Computed values

| formula | symmetry | method | result |
|---|---|---|---|
| Ti2CoNiIr2Al2 | No. 115 | DFT (r2SCAN) | bulk modulus B 210 GPa |
| Ca3AgGa3Si2 | P-62m | DFT (r2SCAN) | reflectance dip wavelength 400 nm; minimum reflectance of the dip 50 % |
| Mg2Ni5B2As | No. 127 | DFT (r2SCAN) | unscreened Drude plasma energy 3.69 eV; smallest principal value of unscreened ħω_p 3.19 eV; lowest plasmon energy 14.95 eV; plasmonic figure of merit −ε′/ε″ at 633 nm 0.08; solar absorptivity of the opaque material 40 %; VLT (10 nm film) 27 % |
| MgSn3 | No. 139 | DFT (r2SCAN) | DOS at EF with SOC 0.49 per eV per atom |